Lu5In3O [I4/mcm]; r2SCAN; energy width ΔE of the hyperbolic window 0.00 eV; average interband ε₂ between 800 and 2500 nm 38
Sr2Cu6Al3 [R-3c]; r2SCAN; energy width ΔE of the hyperbolic window 0.00 eV; average interband ε₂ between 800 and 2500 nm 47